Calculated properties

We ran DFT-r2SCAN on CaBiO3 (space group R3) (at 10 GPa) (remark: without LO-TO splitting) and found that its highest phonon wavenumber at q = 0 (without LO–TO splitting) is 655 cm-1.
When HfZrSnS6 (space group R3) (at 2 GPa) is calculated with r2SCAN+D3(BJ) (remark: without LO-TO splitting), the highest phonon wavenumber at q = 0 (without LO–TO splitting) is 343 cm-1.